Be16Hg16SeTe31 (No. 5); HSEsol; net spin moment 0.00 Bohr magnetons per atom
Pt5Se8 (No. 216), (100) facet; RPBE (remark: on (100), next to Pt); DFT-RPBE H2 dissociation barrier starting from the gas-phase molecule 0.72 eV; H2 dissociation TS energy (RPBE) 0.72 eV
GeInO3 (No. 162); G0W0@r2SCAN; calculated QP gap at the G0W0 level 3.60 eV
Ag4Ga4Sr3 (No. 71); r²SCAN; density ρ 6.05 g/cm3; energy relative to the most stable decomposition products 54 meV atom⁻¹; cohesive energy 2.93 eV per atom; electronic DOS g(EF) 0.48 per eV per atom
Ca2Rh3Sb (R-3m); r²SCAN; bulk modulus K 118 GPa
iridarsenite (As2Ir) (No. 14); QSGW with the vertex; fundamental gap from vertex-corrected quasiparticle self-consistent GW 1.12 eV; minimum direct band gap from QSGW with vertex corrections 1.29 eV; vs measured: optical gap = 1.0 eV (300 K, direct, approximate)
AuSiV6 (No. 200); r2SCAN+rVV10 (remark: the magnetic order is undecided); largest site-resolved magnetic moment 0.38 Bohr magnetons; magnetic polarization J 0.34 T; magnitude of the spin polarization at the Fermi level 2 %; E(lowest non-FM order) − E(FM) 3 meV per magnetic atom
double perovskite Ca3O6Re; r²SCAN; bulk modulus K 129 GPa
O4SnZn2 (No. 148); r²SCAN; density ρ 5.75 g/cm3; energy relative to the most stable decomposition products 125 meV atom⁻¹; cohesive energy 4.12 eV per atom; vs measured: O4SnZn2 (spinel, Fd-3m): density = 6.393 g/cm³ (X-ray density)
Be7Cd16O24Rh (No. 1); r²SCAN; density ρ 6.53 g/cm3; energy relative to the most stable decomposition products 141 meV atom⁻¹; cohesive energy 4.04 eV per atom
ordered Mg0.5Cd0.5Se (No. 33); r2SCAN+rVV10; shear modulus μ 15 GPa; Young's modulus (Y) 42 GPa
FH3KO4P (No. 14), (101) facet; r²SCAN; surface formation energy 0.21 J m⁻²
Li4N6Si2Sr3 (No. 12); r2SCAN+rVV10; volume per atom 12.1 Å³/atom
NiOsSb4 (No. 10); r²SCAN; density ρ 9.41 g/cm3; energy relative to the most stable decomposition products 49 meV atom⁻¹; cohesive energy 3.92 eV per atom; electronic DOS g(EF) 0.22 per eV per atom
K2O2Pb (No. 2); r²SCAN; density ρ 4.68 g/cm3; energy relative to the most stable decomposition products -9 meV atom⁻¹; cohesive energy 3.45 eV per atom
AgGaMg2S4 (No. 31); HSE; calculated smallest direct band-gap energy Eg,dir 3.42 eV; density ρ 3.30 g/cm3; energy relative to the most stable decomposition products 3 meV atom⁻¹